Task: estimate the r²SCAN+D3(BJ) result for SnTiHf2S4Se4 (C2/m, No. 12) (remark: doubtful: the cell and its end members may not have kept one structure).
Answer: ΔH_mix relative to HfTiS2Se2 (P-3m1) and HfSnS2Se2 (P-3m1) 21.73 meV/atom